Computed values

PBEsol run on Y4ZnGa3 (100) in Imm2, 9.9 Å thick film finished: workfunction = 3.24 eV
PBEsol run on YGeBi in Cmcm, (001) surface, 10.4 Å film finished: workfunction = 4.04 eV